r²SCAN-L gives W substituting for Sc (8-fold site) in Sc3NiC4 (Immm) (1 in 12) an electronic density of states near the Fermi level (within about 0.4 eV) of 0.360 states/eV per atom.